First-principles data

[DFT (PBE)] Li2AgAl3O6 (C2/m, No. 12), -0.8% biaxial strain parallel to (001): largest Al–ligand distance in the first coordination shell = 2.022 Å, perpendicular strain ε⊥ along the (001) normal = 0.723 %
[DFT (r2SCAN)] Cs2AlGaS4 (C2, No. 5), -2.4% biaxial strain parallel to (001): largest Al–ligand distance in the first coordination shell = 2.257 Å, perpendicular strain ε⊥ along the (001) normal = 0.907 %
[DFT (PBE)] ordered Ga1.5Al0.5O3 (Cm, No. 8), at 4 gigapascals: largest Al–ligand distance in the first coordination shell = 1.810 Å, volume strain εV = -2.355 %
[DFT (PBE)] InGaAlN3 (Cm), -1.2% uniaxial strain along [100]: largest Al–ligand distance in the first coordination shell = 1.954 Å, average transverse strain = 0.333 %